Calculated properties

r2SCAN molecular dynamics predicts that a primary Al recoil in AlAs (F-43m, cubic) (PKA bonded to 4 As, 144-atom supercell, T = 0 K, recoil about 3° off [-1-1-1] and 68° from the direction to a bonded neighbor, impact parameter 2.1 Å with the As atom 4.2 Å ahead) has a greatest kinetic energy of any other atom (after a recoil of 6.91 eV) of 0.5 eV, a greatest kinetic energy of any other atom (after a recoil of 8.29 eV) of 2.4 eV, a greatest kinetic energy of any other atom (after a recoil of 9.09 eV) of 0.5 eV and a greatest kinetic energy of any other atom (after a recoil of 9.95 eV) of 0.5 eV.

r2SCAN molecular dynamics predicts that a primary S recoil in WS2 (2H, 3-fold W-coordinated PKA, 150 atoms, T = 0 K, r2SCAN+rVV10 lattice constants, PKA direction [-0.11 -0.89 1 -0.55] at 104° to a bond, impact parameter 1.1 Å on the S atom 4.7 Å ahead) has a greatest kinetic energy of any other atom (after a recoil of 17.2 eV) of 3.6 eV.

r2SCAN molecular dynamics predicts that a recoiling O atom in InGaZnO4 (layered, Ga/Zn-ordered structure, axes b < a < c, bonded to 3 In and 1 Zn, 182-atom cell at 0 K, kicked about 3° off [001], 60° from pointing at a bonded neighbour, on a line that passes 1.7 Å from the Zn atom 4.1 Å ahead) (remark: may be off, as a trajectory didn't conserve energy well) has a greatest kinetic energy of any other atom (after a recoil of 14.3 eV) of 0.9 eV.

r2SCAN molecular dynamics gives a primary Al recoil in AlF3 (α-AlF3, 6 F neighbours, 176-atom supercell at 0 K, PKA direction [0.3 0.7 -1 0.59], 9° from the closest bond direction, impact parameter 0.3 Å with the F atom 1.8 Å ahead) a greatest kinetic energy of any other atom (after a recoil of 42.8 eV) of 27.3 eV, a greatest kinetic energy of any other atom (after a recoil of 51.4 eV) of 33.5 eV, a greatest kinetic energy of any other atom (after a recoil of 61.6 eV) of 40.8 eV, a greatest kinetic energy of any other atom (after a recoil of 67.5 eV) of 45.0 eV and a greatest kinetic energy of any other atom (after a recoil of 74 eV) of 49.5 eV.